Simulation summary

Crystal & Space group & System & Theory & Result \\
\hline
BiIn$_2$Ca & No. 123 & neutral indium-on-calcium antisite, 32-atom cell & HSE06 hybrid DFT & density of states N(E) averaged over approximately E$_F$ ± 0.4 eV 0.393 states/eV per atom \\
W$_2$TaTi & No. 164 & neutral titanium-on-tungsten antisite (next to 4 Ta, 3 Ti and 1 W), 36-atom cell & r2SCAN+SOC & density of states N(E) averaged over approximately E$_F$ ± 0.4 eV 1.015 states/eV per atom \\
NiIr$_5$ & No. 123 & - & DFT (PBEsol) & density of states N(E) averaged over approximately E$_F$ ± 0.4 eV 1.105 states/eV per atom \\
In$_3$Ca$_2$ & No. 43 & zinc-on-indium substitution (site 1 of 2), 1 in 18 & r2SCAN meta-GGA & density of states N(E) averaged over approximately E$_F$ ± 0.4 eV 0.456 states/eV per atom \\
CuPd$_7$As$_2$ & No. 139 & - & r2SCAN meta-GGA & density of states N(E) averaged over approximately E$_F$ ± 0.4 eV 0.459 states/eV per atom \\
Pt$_2$CoIrLa$_6$ & No. 146 & - & optB88-vdW & density of states N(E) averaged over approximately E$_F$ ± 0.4 eV 0.802 states/eV per atom \\
TaW4Mo3 & Pmmm & - & SOGGA & density of states N(E) averaged over approximately E$_F$ ± 0.4 eV 0.454 states/eV per atom \\
SiC & No. 8 & boron-on-carbon substitution (site 3 of 7), 7.14% B & HSEsol & density of states N(E) averaged over approximately E$_F$ ± 0.4 eV 0.025 states/eV per atom \\
Cu$_3$MnTe$_4$ & No. 215 & neutral copper-on-manganese antisite, 32-atom cell & r2SCAN meta-GGA & density of states N(E) averaged over approximately E$_F$ ± 0.4 eV 0.595 states/eV per atom; spin polarisation near the Fermi level 11.94 %; maximum spin magnetic moment on a single atom 3.909 μ_B \\
Sb$_8$Te$_3$ & No. 166 & niobium-on-antimony substitution (site 2 of 4), 12.5% Nb & r2SCAN+D3(BJ) & density of states N(E) averaged over approximately E$_F$ ± 0.4 eV 0.485 states/eV per atom \\
In$_2$Zr$_4$N & No. 141 & - & DFT-LDA & density of states N(E) averaged over approximately E$_F$ ± 0.4 eV 0.631 states/eV per atom \\
Y7Co2Te2 & Imm2 & - & vdW-DF3-opt2 & density of states N(E) averaged over approximately E$_F$ ± 0.4 eV 0.933 states/eV per atom \\